First-principles data

Mo$_2$Se$_3$Te, atomically thin sheet | GLLB-SC | harmonic mean of the directional hole effective masses 0.641 m₀
ZrSSe [P3m1, no. 156], atomically thin sheet, N = 3 layers | MACE-MPA-0+D3(BJ) (machine-learned potential) | cleavage energy 0.45 J m-2